{"formula": "Cd₂ZnSe₃", "sg": "Imm2", "case": "(010) face, 12.6 Å thin film", "xc": "DFT (r2SCAN)", "surface formation energy [J/m²]": 0.37}